compound, symmetry, system, functional, result
tetragonal GdCuOSe, P4/nmm, uniaxial strain ε = +2.25% along [100], DFT-HSE06, wavenumber of the lowest-lying optical phonon at the Brillouin zone centre (negative if imaginary) 49.02 cm⁻¹
tetragonal IrNiGe, P4/nmm, -, r2SCAN+rVV10, average DOS within approximately ±0.2 eV of the Fermi level 0.881 states/eV per atom
Nb2CrCN2, Pm, -, PBEsol+DMFT, highest long-lived on-site d-electron moment in the paramagnetic (PM) phase 0.330 μ_B; max. d-shell μ_inst 1.965 μ_B; quasiparticle mass renormalisation 1.258
monoclinic Li2LuYSe4, P2/m, -, DFT-HSE06, calculated E_g 2.46 eV